{"formula": "orthorhombic caesium zirconate (Cs2ZrO3)", "sg": "Cmcm", "xc": "r²SCAN", "density [g/cm³]": 5.15, "energy above competing phases [meV/atom]": -70, "cohesive energy [eV/atom]": 5.26, "measured": "density 5.2 g/cm³ (orthorhombic, theoretical (X-ray) density)"}
{"formula": "monoclinic yttrium platinum germanide Y2PtGe", "sg": "P21/m", "xc": "r²SCAN", "bulk modulus [GPa]": 96}
{"formula": "C40 HfSn2", "xc": "r²SCAN", "density [g/cm³]": 10.35, "energy above competing phases [meV/atom]": -2, "cohesive energy [eV/atom]": 4.56, "states at Fermi level [per eV per atom]": 0.38}
{"formula": "CsI5", "sg": "Cmcm", "case": "(110) surface", "xc": "r2SCAN+rVV10", "surface energy [J/m²]": 0.15}
{"formula": "(102)-oriented tetragonal copper beryllium tin telluride Cu2BeSnTe4 surface", "sg": "I-42m", "xc": "r2SCAN+rVV10", "work function [eV]": 5.24}
{"formula": "(331)-oriented cubic Nb-Tc compound Nb3Tc surface", "sg": "Fm-3m", "xc": "r²SCAN", "work function [eV]": 3.99}
{"formula": "trigonal PmTiSbO6", "sg": "P312", "xc": "r²SCAN", "volume [Å³ per atom]": 13.1}
{"formula": "BaZn2O3", "sg": "Immm", "xc": "r2SCAN+rVV10", "volume [Å³ per atom]": 13.2}
{"formula": "hexagonal Sr-Au-In compound Sr2Au3In6", "sg": "P-62m", "xc": "r²SCAN", "density [g/cm³]": 8.46, "energy above competing phases [meV/atom]": 15, "cohesive energy [eV/atom]": 3.12, "states at Fermi level [per eV per atom]": 0.33}
{"formula": "tetragonal K4OI2", "sg": "I4/mmm", "xc": "r²SCAN", "net magnetic moment [μB per atom]": 0.00}
{"formula": "A15 Mo3Pt", "sg": "Pm-3n", "xc": "r²SCAN", "formation energy [eV per atom]": -0.11}
{"formula": "(11-26)-oriented rhombohedral hafnium nickel silicide HfNi6Si4 surface", "sg": "R-3m", "xc": "r²SCAN", "surface energy [J/m²]": 1.95}